Computed values

SrAg2SbAs(100) slab (P4/nmm, tetragonal), slab thickness = 4.6 Å by r2SCAN+SOC => work function 4.3 eV
SrSn4 (Cmcm), (110) surface, 18.3 Å film by DFT-r2SCAN => work function 3.3 eV
Ti3VC2N2 (Cm), (010) surface, 4.5 Å film by DFT-PBEsol => work function 3.9 eV
double perovskite Ca2FeReO6(010) slab, slab thickness = 11.1 Å by vdW-DF2 (remark: doubtful) => work function 4.7 eV